α-quartz SiO2, N_{O}–F_{i} complex, charge -1, spin 1/2, about C1 symmetry | DD-PBE0 on HSE06 geometries | total net spin on fluorine atoms 0.07 electrons | total net spin on nitrogen atoms 0.87 electrons | total net spin on oxygen atoms 0.05 electrons | total net spin on silicon atoms 0.01 electrons